Simulation summary

Calculations on Sr2CaF6 (Immm) with r2SCAN+rVV10 yield a magnetic moment per atom of 0.00 μ_B/atom.
Calculations on trigonal Sr3Al3NbSi2O14 (P321, no. 150) with hybrid DFT (HSE06) yield a magnetic moment per atom of 0.00 μ_B/atom.